Computed values

## Mn$_{2}$AlPt (space group P4/mmm, #123)
DFT (PBEsol) results
remark: not the ground state
bulk modulus: 182 GPa

## CuInOTe (space group P4/nmm, #129)
DFT (PBEsol) results
energy of formation: -0.61 eV per atom

## HfTa (space group Pm-3m, #221), -1.5% biaxial strain parallel to (001)
r2SCAN meta-GGA results
remark: doubtful
energy relative to the unstrained cell: -2.948 meV/atom

## NaBiTi$_{2}$O$_{6}$ (space group C2/c, #15)
DFT (PBEsol) results
hole mass (harmonic mean over directions): 3.444 m_e
shear modulus (Hill average): 22.11 GPa
Young's modulus (Hill average): 58.33 GPa
Poisson's ratio (Hill average): 0.319
longitudinal speed of sound in a polycrystal: 4.259 km/s

## double perovskite Sr$_{2}$AlNbO$_{6}$, +2.25% biaxial (111) strain at constant perpendicular cell length
HSE06+BSE results
binding energy of the lowest direct exciton: 0.719 eV
refractive index at 589 nm with excitons: 2.191

## LaY$_{2}$Co$_{4}$Sn$_{2}$ (space group C2/m, #12)
r2SCAN meta-GGA results
volume: 20.5 Å³ per atom

## Sc3GeN2 (space group P63/mmc)
AM05 results
remark: doubtful: it includes the strain energy of another functional's geometry
energy of formation: -1.78 eV per atom

## CdScAu (space group P-62m, #189)
r2SCAN+SOC results
volume: 19.9 Å³ per atom